First-principles data

- amorphous In-Ga-Zn oxide (In:Ga:Zn = 3:1:1), O vacancy holding one H (charge 0; as H on metal; the missing O was bonded to 1 In and 3 Zn; nearest metals Zn at 2.0 Å, Zn at 2.0 Å, In at 2.2 Å, Zn at 2.8 Å and In at 3.0 Å): HSE06 (remark: not checked against measurements; a learned potential made the glass; it may ionize in a larger cell) relative energy E_rel (zero at the mean of the two neighboring charge states, positive for a never-stable form) 1.05 eV
- reduced-density amorphous InGaZnO4 (ρ = 5.24 g cm⁻³), interstitial H (charge 0; as H on metal; nearest metals Zn at 1.8 Å, Ga at 3.1 Å, Zn at 3.2 Å, In at 3.2 Å and In at 3.3 Å): HSE06 (remark: not checked against measurements; a learned potential made the glass) negative-U indicator E(q) − [E(q+1) + E(q−1)]/2, positive if this form is never stable, counting only the hydride at -1 1.87 eV
- amorphous In-Ga-Zn-O (In:Ga:Zn = 4:1:1), interstitial H (charge 0; as H on metal; nearest metals In at 2.2 Å, In at 2.6 Å, Ga at 2.6 Å, In at 2.7 Å and In at 3.0 Å): HSE06 (remark: not checked against measurements; a learned potential made the glass; the structure isn't a minimum in HSE06) negative-U indicator E(q) − [E(q+1) + E(q−1)]/2, positive if this form is never stable, counting only the hydride at -1 2.09 eV